Q: What does PBEsol ΔSCF on r2SCAN+rVV10 geometries give for a surface Mo atom (bonded to 10 Mo, and to C of the adsorbate; level with the adsorbate-free surface's top heavy atom; one of 2 alike) beside intact adsorbed benzotriazole on bare Mo(110) slab (0.89 nm⁻² coverage) (remark: its lab check passed, but had no case like this)?
A: The Mo 3d5/2 XPS peak position on a Fermi-referenced binding-energy scale calibrated with one measured line is 227.63 eV and the Mo 3d5/2 binding energy shift relative to the substrate peak is -0.27 eV.